Computed values

| Compound | Space group | Theory | Result |
|---|---|---|---|
| ScTiAs₂ | C2/m, no. 12 | r2SCAN | average distance between Sc and its 6 nearest neighbours 2.687 Å; average distance between Ti and its 6 nearest neighbours 2.651 Å |
| YSc₃GeBiTe₂ | Pm, no. 6 | r2SCAN | average distance between Sc and its 6 nearest neighbours 2.952 Å; average distance between Y and its 6 nearest neighbours 3.025 Å |